Calculated properties

Crystal	Symmetry	Theory	Lowest zone-centre optic mode frequency (negative when imaginary) [cm⁻¹]
SnTa4C2As	P-6m2	PET-OMat-S (machine-learned potential)	63.51